We ran anisotropic Eliashberg theory in r²SCAN on MnP-type RhGe and found that its anisotropic Eliashberg T$_c$ (r2SCAN, with any spin-orbit correction) is 2.4 K.
When V$_3$N$_2$ [R$\bar{3}$c, #167] is calculated with anisotropic Eliashberg theory in r²SCAN, the anisotropic Eliashberg T$_c$ (r2SCAN, with any spin-orbit correction) is 10.1 K.